Calculated properties

Calculations on the reaction O-H* + Si3H8 → O-SiH2(SiH3)* + SiH4 (first ligand exchange) on amorphous SiO2 with 4.1 OH per nm² (1.45 nm² cell) with transition-state theory on HSE06-D3(BJ)//r²SCAN+rVV10 with a ωB97M-V cluster correction (remark: r2SCAN+rVV10 missed its lab check on barriers; one patch of a glass that a learned potential made) yield a log10 reaction rate (s⁻¹ per free site, from the gas, 1 Torr, 100 °C) of -15.9, a log10 reaction rate (s⁻¹ per free site, from the gas, 1 Torr, 200 °C) of -12.6, a log10 reaction rate (s⁻¹ per free site, from the gas, 1 Torr, 300 °C) of -10.4, a log10 reaction rate (s⁻¹ per free site, from the gas, 1 Torr, 400 °C) of -8.8, a log10 of the rate constant (s⁻¹) for reaction from the adsorbed state at 100 °C of -13.8 and a log10 of the rate constant (s⁻¹) for reaction from the adsorbed state at 200 °C of -8.4. With transition-state theory on r²SCAN+rVV10, we obtain for the etch step (*Si)SiF3 + Br(g) → *Si• + SiBrF3(g) (Br• breaking the last Si-Si back bond; once the site has reacted with 2 F2) on Si(110), with one F on each top Si atom (1.25 nm² cell) (remark: this method missed its lab check on barriers; a lower path may exist; semilocal DFT tends to lower or remove radicals' barriers; without the halogen atom's spin-orbit coupling) a log10 of the rate per empty site in s⁻¹ for gas-phase reactant at 1 Torr crossing the barrier at 25 °C of -0.5, a log10 of the rate per empty site in s⁻¹ for gas-phase reactant at 1 Torr crossing the barrier at 250 °C of 1.5 and a log10 of the rate per empty site in s⁻¹ for gas-phase reactant at 1 Torr crossing the barrier at 600 °C of 2.6. Calculations on the reaction N-SiH2(NHtBu)* + N → N-SiH(NHtBu)* + NH (hydrogen abstraction by a radical; following N-H* + SiH2(NHtBu)2 → N-SiH2(NHtBu)* + tBuNH2; the grafted Si is bonded to one NH of the surface) on (0001)-oriented beta-Si3N4 with surface concentrations of 6.0 NH2/nm2 and 6.0 NH/nm2 (in-plane supercell area of 1.50 nm²) with transition-state theory on r²SCAN+rVV10 (remark: not checked against measurements) yield a log10 reaction rate (s⁻¹ per free site, from the gas, 1 Torr, 100 °C) of 2.3, a log10 reaction rate (s⁻¹ per free site, from the gas, 1 Torr, 200 °C) of 2.9, a log10 reaction rate (s⁻¹ per free site, from the gas, 1 Torr, 300 °C) of 3.3, a log10 reaction rate (s⁻¹ per free site, from the gas, 1 Torr, 400 °C) of 3.6, a log10 of the rate constant (s⁻¹) for reaction from the adsorbed state at 100 °C of 7.8 and a log10 of the rate constant (s⁻¹) for reaction from the adsorbed state at 200 °C of 8.8.